Simulation summary

At the HSE06-D3(BJ)//r2SCAN+rVV10 level, the reaction SnCl4(g) + H* → SnCl3* + HCl(g) (exchange with a surface group; the two bonds swap partners) at a surface Si atom at a step's edge on stepped Si(001)-2x1:H surface, SB steps, no rebonding at the edge (periodic surface cell, 4.73 nm²) (remark: not checked against measurements) shows an adsorption energy before reaction, E(adsorbed) − E(separated) of -0.52 eV, a ΔE$_{rxn}$ from the separated reactants to the separated products of -0.28 eV, a ΔE$_{rxn}$ from the separated reactants to the adsorbed products, prior to desorption of -0.58 eV and a desorption energy of the volatile product of 0.30 eV.
At the RPBE + a wind-force scattering model level, the vacancy-mediated jump of one Co solute atom into an adjacent vacant Cu site in cubic copper (space group Fm$\bar{3}$m) (jump vector (0, 0.5, 0.5) in fractional coordinates, jump length 2.53 Å) (remark: the same calculation in r2SCAN missed its lab check; the saddle point is unconfirmed; rough, as its electronic state may switch along the path; the functionals differ widely) shows an electron-wind coefficient K = Z*$_{wind}$ ρ for current along the jump (negative for a push along the electron flow) of -256 uOhm cm.
According to DFT-r2SCAN, the Σ3 (77-5)/(-1 -1 11)[1-10] asymmetric tilt grain boundary in rock-salt MgO (remark: a lower structure may exist) has a maximum interstitial hole radius (hole center to nearest nucleus) of 2.13 Å.
According to ωB97M-V//ωB97X-D3(BJ), the ionizing collision of an electron with a free CFClI$_2$ molecule producing CClI$_2$ + F⁺ + 2e has a thermochemical threshold E$_{th}$(0 K) of 21.80 eV.
At the DFT (LDA) level, perovskite-phase LaScO$_3$ (P21/m phase, (001) film, biaxial strain of +3%) (remark: not checked against measurements) shows a deformation energy vs. the unstressed lattice of 110.7 meV per formula unit and a ½(σ$_{11}$ + σ$_{22}$) in the film plane (positive when tensile) of 8.6 GPa.
At the harmonic transition-state theory on rev-vdW-DF2 level, the reaction CH2CC* → CHCC* + H* on Al-terminated Al3Ta(110) (remark: this method missed its lab check on barriers) shows a log10 k$_{fwd}$ (s⁻¹) at 200 °C of 1.9, a log10 k$_{fwd}$ (s⁻¹) at 300 °C of 3.8, a log10 k$_{fwd}$ (s⁻¹) at 400 °C of 5.2 and a log10 of the backward rate constant in site⁻¹ s⁻¹ at 300 °C and unit coverages of 2.3.
According to scalar-relativistic ωB97M-V, an isolated neutral Sb–W atom pair (lowest state identified, atoms colliding head-on, vs. initial relative kinetic energy) (remark: not checked against measurements; lacks spin-orbit coupling, which matters here) has a minimum approach distance at an energy of 1 eV of 2.009 Å, a minimum approach distance at an energy of 3 eV of 1.927 Å, a minimum approach distance at an energy of 10 eV of 1.762 Å, a minimum approach distance at an energy of 30 eV of 1.542 Å and a minimum approach distance at an energy of 100 eV of 1.253 Å.
According to r2SCAN ΔSCF on HSE06 geometries, the mean line of the regular Si atoms inside the amorphous SiO2 on the channel's upper face in a stack of Hf0.5Zr0.5O2/SiO2 on Si(001) (remark: one small model of the interface; includes this model's interface dipole) has a Si 2p CEBE (zero at E$_V$ of Si, scale calibrated to one measured line) of 103.09 eV.
According to a collision-limit estimate on ωB97M-V//PBE0-D3(BJ), the gas-phase reaction [Y(OSiMe3)3]2 → 2 Y(OSiMe3)3 (remark: not checked against measurements) has a log10 of the upper limit to the high-pressure-limit rate constant (s⁻¹) at 200 °C of -8.0, a log10 of the upper limit to the high-pressure-limit rate constant (s⁻¹) at 300 °C of -1.9 and a log10 of the upper limit to the high-pressure-limit rate constant (s⁻¹) at 400 °C of 2.3.
At the LAK on r2SCAN geometries level, an O atom (bonded to 2 In and 1 Ga; 3.77 Å from the defect) at interstitial H (charge -1; as H on metal; nearest metals In at 1.8 Å, Ga at 1.8 Å, In at 3.1 Å, Ga at 3.1 Å and In at 3.4 Å) in amorphous 3:1:1 indium-gallium-zinc oxide (remark: such values missed their lab check; a learned potential made the glass; usually not the lowest form at this charge; the sign means little, as η is near 1) shows a ¹⁷O quadrupolar coupling constant C_Q of -3.92 MHz.
According to r2SCAN+rVV10, the reaction [C4H12NSi]* + Hf(NMe2)4 → NMe2* + [C4H12NSi]Hf(NMe2)3* (Hf(NMe2)4 = tetrakis(dimethylamido)hafnium) at a full inhibitor layer of (dimethylamino)trimethylsilane (bound by SiMe3(NMe2) → SiC4H12N* + CH3*; 0.9 per nm²) on bare amorphous Al2O3 (1.11 nm² cell) (remark: not checked against measurements; one patch of a glass that a learned potential made) has a final-state energy with products adsorbed, relative to reactants at infinite separation of -0.98 eV.
According to PBEsol ΔSCF on r2SCAN+rVV10 geometries, a Zr atom (bonded to 4 Cl, and to Co and 2 Si of the surface) of intact adsorbed ZrCl4 on CoSi$_2$(111) without adsorbates, its outer trilayer consisting of one Co plane between two Si planes (coverage = 0.91/nm2) (remark: not checked against measurements; at best metastable, as a reacted form is lower; less sure for a transition metal in a compound) has a zirconium 3d5/2 core-electron binding energy shift (ΔCEBE) from Zr bonded to 4 Cl in gaseous ZrCl$_4$, after addition of the work function of the surface without adsorbate of -3.25 eV.
According to harmonic transition-state theory on RPBE//rev-vdW-DF2, the reaction Mo(CO)* → Mo* + CO* on Si-terminated hexagonal MoSi2(10-11) (remark: an earlier saddle may be higher) has a log10 k$_{fwd}$ (s⁻¹) at 200 °C of -2.0, a log10 k$_{fwd}$ (s⁻¹) at 300 °C of 0.5, a log10 k$_{fwd}$ (s⁻¹) at 400 °C of 2.3 and a log10 of the backward rate constant in site⁻¹ s⁻¹ at 300 °C and unit coverages of 4.4.
According to r2SCAN+rVV10, La-substituted Al$_{0.67}$Sc$_{0.33}$N in the zinc blende structure, with a La cation site fraction of 4.17% (zero external stress, random alloy modelled by one Al$_{30}$Sc$_{16}$La$_2$N$_{48}$ SQS) (remark: the same calculation in HSE06 missed its lab check) has a calculated E$_g$ (counting any defect levels) of 2.75 eV.
At the DFT-r2SCAN level, trigonal silicon(IV) oxide (space group P3$_1$21) (alpha-quartz form, [10$\bar{1}$0] tensile test, cell otherwise relaxed) shows a ΔV/V$_0$ at 12.5% tensile strain of 4.6 %, a ΔV/V$_0$ at 15% tensile strain of 4.8 %, a ΔV/V$_0$ at 17.5% tensile strain of 5.0 %, a ΔV/V$_0$ at 20% tensile strain of 5.2 %, a ΔV/V$_0$ at 22.5% tensile strain of 5.4 % and a ΔV/V$_0$ at 25% tensile strain of 5.7 %.
According to DFT-HSE06, O vacancy with 2 added H atoms near the amorphous Al$_2$O$_3$/amorphous In$_3$GaZn$_2$O$_8$ interface (at a depth of 2.6 Å in amorphous In$_3$GaZn$_2$O$_8$ from interface 1) (remark: one site in one model; the defect moves or rebonds away from this site; a lower structure may be missing; the passivant doesn't stay bonded at the defect; an unsure charge correction; not checked against measurements) has a −ΔE for the capture of 2 free H atoms, E$_F$ at the VBM of a-In$_3$GaZn$_2$O$_8$ of 9.79 eV and an energy required to remove 2 H as free atoms, with E$_F$ at the mid-gap of amorphous In$_3$GaZn$_2$O$_8$ of 7.53 eV.
At the rev-vdW-DF2 on r2SCAN+rVV10 geometries level, the reaction Y-O + HF → Y-F + H-O of one molecule with one Y-O bond in a-Y$_2$O$_3$ (min. found across such bonds) (remark: the same calculation in r2SCAN+rVV10 missed its lab check on reaction energies; a learned potential made the glass; the search is unsure in glasses with a metal; the attacked bond doesn't fully break) shows a product-state energy with the free molecule plus empty glass as the zero of energy (negative = more stable) of -2.23 eV.
According to ωB97X-D3(BJ), gaseous CoCp(CO)(NH3) (name: ammine(carbonyl)(cyclopentadienyl)cobalt) (remark: a ground state's spin is unsure) has a distance from the Co centre to the nearest ligand C atom of 1.817 Å, a longest Co–C distance from the central atom to a ligand of 2.274 Å, a r(Co-N) of 2.201 Å, a C–Co–Cg angle (Cg = Cp ring centroid) of 128 °, a C–Co–N valence angle of 104 ° and a Cp(centroid)–Co–N angle of 126 °.
At the DFT-r2SCAN level, a Si dangling bond (backed by two O and one Si) with added Cl near the interface of SiO2 on Si0.75Ge0.25(110) strained to Si (at a depth of 1.4 Å in amorphous SiO$_2$ from interface 1) (remark: one site in one model; the site was built around H, so may be tight; a lower structure may be missing; not checked against measurements) shows a passivation reaction energy relative to Cl$_2$ molecules, with the Fermi level at Si$_{0.75}$Ge$_{0.25}$ midgap (negative if exothermic) of -2.91 eV and a passivation reaction energy (negative if exothermic) from HCl, releasing 1/2 H2 (Fermi level at mid-gap of Si0.75Ge0.25) of -1.94 eV.
According to r2SCAN+rVV10//rev-vdW-DF2, the reaction HCHO* → CH2* + O* on Ir(111) precovered with 13.6 F per nm² (1.03 nm² cell) (remark: the same calculation in rev-vdW-DF2 missed its lab check on clean surfaces' barriers; the barrier may be too high, as the path starts above the reactants' lowest state; the clean surface's value is doubtful) has a difference in gas-referenced transition-state energy between the covered and clean surfaces (covered − clean) of -0.08 eV.
At the DFT-r2SCAN level, interstitial hydrogen in low-density amorphous InGaZnO$_4$ (5.53 g/cm³) (sample #1, 168 atoms) (remark: a learned potential made the glass; not checked against measurements; the RPA puts such levels lower in energy) shows a conduction band minimum minus the (+1/-1) transition level from the lowest formation energy over sites in each charge state (only the hydride included for -1) of -0.93 eV and a trap depth below E$_C$ of the (+1/-1) level, with the energetically preferred site taken for each charge of -0.53 eV.
At the PBE0-D3(BJ) on r2SCAN+rVV10 geometries level, the reaction Si-CH3 + H2 → Si-H + CH4 of one molecule with one Si-CH3 bond in Si$_{36}$N$_{22}$C$_{28}$H$_{54}$ model of a-SiCN:H at 39 at% H (averaged over 3 representative bonds) (remark: the same calculation in r2SCAN+rVV10 missed its lab check on reaction energies; the glass is a bond-switching model) shows a final-state energy relative to the free reactant molecule and pristine glass (by-product in the gas phase, negative if exoergic) of -0.21 eV.
At the B3LYP-D4/C-PCM level, the intermediate in the aqueous oxidation of the Si-Si bond of SiH2(SiH3)-SiH3 (a cluster model of silicon) by H2O2 with F⁻ (3 further explicit waters, etchant at 1 mol/L, its parts already together, multistep oxidation; at this point: with the bond whole) shows a Si-Si bond distance (bond to the leaving group) of 2.364 Å.
According to transition-state theory on r2SCAN+rVV10, the reaction Mo(PhEt)2 → C16H19Mo* + H* (by C-H scission; Mo(PhEt)2 = bis(ethylbenzene)molybdenum) at a full inhibitor layer of (dimethylamino)trimethylsilane (bound by SiMe3(NMe2) → SiC5H14N* + ½ H2; 2.0 per nm²) on clean W(110) surface (surface cell area 1.48 nm², p = 10 Pa) (remark: not checked against measurements; an unconfirmed saddle; other bonds change too; the inhibitors move aside, over an unknown barrier; with estimated vibrations) has an Arrhenius activation energy at 250 °C, relative to the adsorbed state of 0.78 eV, a log10 of the pre-exponential factor for the reaction from the adsorbed state in s⁻¹ at 250 °C of 11.6, a log k (base 10, k in s⁻¹) for the surface reaction from the adsorbed state at 250 °C of 4.2 and a log10 of the back-reaction rate constant in s⁻¹ at 250 °C of 7.4.
According to rev-vdW-DF2, Ni(NO) adsorbed on Ni/Si-terminated NiSi(111) (remark: some starts fell apart, so it may be short-lived) has a total net Bader charge summed over the adsorbate atoms of -0.23 e, a work function change upon adsorption at one adsorbate per 1.16 nm² of 0.00 eV and an upper end of the adsorbate's harmonic vibrational spectrum of 1785 cm-1.
At the r2SCAN+rVV10 level, 2D SnSe (monolayer, SnS prototype) (ε$_{biaxial}$ = -2%, homogeneous +P to −P switching, clamped cell) (remark: not checked against measurements) shows an E$_{barrier}$ (polarization switching) of 38.70 meV per 4-atom cell.
At the DFT-r2SCAN level, polar orthorhombic (Pca21) HfO$_2$ with Sn on 6.25% of the cation sites (coherently strained (001) film, +2% biaxial, disorder represented by one Hf$_{30}$Sn$_2$O$_{64}$ quasirandom cell, single ferroelectric domain, 1-axis long, 3-axis parallel to the fluorite-referenced polarization) (remark: not checked against measurements) shows an elastic stiffness C$_{44}$ of 89 GPa, an elastic stiffness C$_{55}$ of 53 GPa and an elastic stiffness C$_{66}$ of 102 GPa.
According to r2SCAN+rVV10 on r2SCAN geometries, an added Cu atom in a-CaMgSi$_2$O$_6$ (in the 0 charge state, mean over the most stable site of each cell) (remark: not checked against measurements; a learned potential made the glass) has an E$_{sol}$ (ref. bulk Cu) of 2.78 eV and an E$_{sol}$ vs. isolated Cu atom of -1.35 eV.
According to DFT-r2SCAN, an O atom (bonded to 1 In, 1 Ga and 1 Zn; 3.99 Å from the defect) at interstitial H (charge +1; as a hydroxyl; nearest metals Ga at 2.3 Å, Zn at 2.7 Å, In at 2.7 Å, Ga at 2.9 Å and In at 2.9 Å) in amorphous In-Ga-Zn oxide (In:Ga:Zn = 1:3:2) (remark: such values missed their lab check; a learned potential made the glass) has a ¹⁷O quadrupolar coupling constant C_Q of 4.95 MHz and an asymmetry parameter of the nuclear quadrupole interaction of 0.55.
At the scalar-relativistic ωB97M-V level, an isolated pair of neutral F and Cl atoms (lowest electronic state found, classical scattering by the repulsive part of the potential, by centre-of-mass energy) (remark: not checked against measurements) shows a momentum-transport cross section for collisions at 100 eV of 2.07 Å², a momentum-transport cross section for collisions at 300 eV of 1.24 Å², a momentum-transport cross section for collisions at 1000 eV of 0.552 Å² and a momentum-transport cross section for collisions at 3000 eV of 0.219 Å².
According to HSE06//r2SCAN+rVV10, the removal of one surface atom as H2O(g) on initially clean monoclinic ZrO$_2$($\bar{1}$11) with 1.5 HF per nm² adsorbed (1.33 nm^2 surface supercell) (remark: not checked against measurements; an upper bound) has a removal energy at the easiest site found, with any ligands taken from the surface of 1.76 eV.
At the RPBE level, a 4-atom Ta cluster on bare TiN(111), ending in Ti (unreacted with the surface) (remark: the same calculation in r2SCAN+rVV10 missed its lab check; the slab's magnetism may be an artefact) shows an energy of the heaped or upright form less the flat-lying form of 1.60 eV.